Computed values

When the Mn_Mo + C_i defect complex in Mo [Im-3m, cubic] (108-site supercell, 3.52 Å apart, sharing 2 host neighbours, C beside 6 Mo) is calculated with r²SCAN, the shortest C-Mo interatomic distance is 1.95 angstrom.